{"formula": "fivefold-coordinated site on the α-AlF₃ (011̄2) surface", "case": "reaction Al(CH3CN)* + 3 F* → Al vacancy + AlF3(CH3CN)(g) at a top Al atom (originally bonded to 5 F), 1.92 nm² supercell", "xc": "RPBE//r2SCAN+rVV10", "remark": "not checked against measurements", "E_des of the etch product [eV]": 3.24}
{"formula": "amorphous HfO2 with 6.7 F per nm²", "case": "reaction Hf(HCOO)2* + 2 F* → Hf vacancy + HfF2(HCOO)2(g) at a top Hf atom (originally bonded to 5 F and 1 O), 1.19 nm² cell", "xc": "HSE06-D3(BJ)//r2SCAN+rVV10", "remark": "not checked against measurements; one patch of a glass that a learned potential made; the surface is metastable, as it has a lower form", "E_des of the etch product [eV]": 5.15}
{"formula": "fluorinated wurtzite ZnO (101̄0) surface with an F coverage of 11.9 nm⁻²", "case": "reaction Zn(tfac)* + F* → Zn vacancy + ZnF(tfac)(g) (tfac = trifluoroacetylacetonate) at a top Zn atom (originally bonded to 4 F and 1 O), 1.34 nm² supercell", "xc": "ωB97M-V//r2SCAN+rVV10", "remark": "not checked against measurements; the surface is metastable, as it has a lower form", "E_des of the etch product [eV]": 2.67}
{"formula": "fluorinated β-Ga2O3(010), with 11.6 F per nm²", "case": "reaction Ga(OCH3)3* → Ga vacancy + Ga(OCH3)3(g) at a top Ga atom (originally bonded to 3 F and 2 O), 1.37 nm² cell", "xc": "rev-vdW-DF2//r2SCAN+rVV10", "remark": "not checked against measurements; a state may be metastable; the surface is metastable, as it has a lower form", "E_des of the etch product [eV]": 4.96}
{"formula": "GaF₃(011̄2) (5-fold-coordinated site)", "case": "reaction Ga(py)2* + 3 F* → Ga vacancy + GaF3(py)2(g) (py = pyridine) at a top Ga atom (originally bonded to 5 F), 2.01 nm² supercell", "xc": "rev-vdW-DF2//r2SCAN+rVV10", "remark": "not checked against measurements; a state may be metastable", "E_des of the etch product [eV]": 3.19}
{"formula": "(010) YF₃", "case": "reaction Y(Me2amd)2* + F* → Y vacancy + YF(Me2amd)2(g) (Me2amd = N,N'-dimethylacetamidinate) at a top Y atom (originally bonded to 8 F), 1.66 nm² supercell", "xc": "HSE06-D3(BJ)//r2SCAN+rVV10", "remark": "not checked against measurements; a state may be metastable", "E_des of the etch product [eV]": 4.88}
{"formula": "(0001) surface of cobalt with one adatom", "case": "reaction CoCl2(CO)2* → CoCl2(CO)2(g) at the added Co atom (originally bonded to 3 Co), 1.31 nm² supercell", "xc": "r2SCAN+rVV10", "remark": "not checked against measurements; a state may be metastable; another spin state is close in energy", "E_des of the etch product [eV]": 4.52}
{"formula": "non-crystalline Al₂O₃ with 7.2 F atoms per square nanometre", "case": "reaction Al(PMe3)2* + 3 F* → Al vacancy + AlF3(PMe3)2(g) at a top Al atom (originally bonded to 2 O and 2 F), 1.11 nm² supercell", "xc": "RPBE//r2SCAN+rVV10", "remark": "not checked against measurements; a state may be metastable; crowded by its periodic images; one patch of a glass that a learned potential made; the surface is metastable, as it has a lower form", "E_des of the etch product [eV]": 0.17}
{"formula": "β-ZrF4(-111)", "case": "reaction Zr(NMe2)* + 3 F* → Zr vacancy + ZrF3(NMe2)(g) at a top Zr atom (originally bonded to 6 F), 1.80 nm² cell", "xc": "RPBE//r2SCAN+rVV10", "remark": "not checked against measurements", "E_des of the etch product [eV]": 0.65}
{"formula": "adsorbate-free In₂O₃(111) (bixbyite)", "case": "reaction InCl3(N2H4)2* + 3 H* (on O) → In vacancy holding 3 H + InCl3(N2H4)2(g) at a top In atom (originally bonded to 5 O), 1.78 nm² supercell", "xc": "rev-vdW-DF2//r2SCAN+rVV10", "remark": "not checked against measurements; a state may be metastable", "E_des of the etch product [eV]": 2.87}
{"formula": "(100) HfF₄", "case": "reaction Hf(Me2amd)* + 3 F* → Hf vacancy + HfF3(Me2amd)(g) (Me2amd = N,N'-dimethylacetamidinate) at a top Hf atom (originally bonded to 6 F), 1.52 nm² supercell", "xc": "HSE06-D3(BJ)//r2SCAN+rVV10", "remark": "not checked against measurements", "E_des of the etch product [eV]": 3.88}
{"formula": "(0001) LaF₃", "case": "reaction La(SCH3)* + 2 F* → La vacancy + LaF2(SCH3)(g) at a top La atom (originally bonded to 9 F), 1.33 nm² supercell", "xc": "rev-vdW-DF2//r2SCAN+rVV10", "remark": "not checked against measurements", "E_des of the etch product [eV]": 5.62}